Computed values

Y₇B₃ (R3̄m, no. 166) / r2SCAN meta-GGA / E_f 0.0 eV/atom
TcAs₄ (P1̄, no. 2) / HSE06 hybrid DFT / E_f -0.2 eV/atom
V₂SiO₄ (Pnma, no. 62) / r2SCAN+U / E_f -2.6 eV/atom
Zr₂Fe₃NaO₉ (P3̄c1, no. 165) / r2SCAN meta-GGA / E_f -2.5 eV/atom
In₂Au₃PdTi₂ (P4̄m2, no. 115) / r2SCAN meta-GGA / E_f -0.4 eV/atom
ZnCu₂I₄ (I4̄2m, no. 121) / r2SCAN meta-GGA / E_f -0.4 eV/atom
SrPd2Ge2 (I4/mmm) / r2SCAN meta-GGA / E_f -0.7 eV/atom
Ba2SiSb6 (C2/m) / r2SCAN meta-GGA / E_f -0.6 eV/atom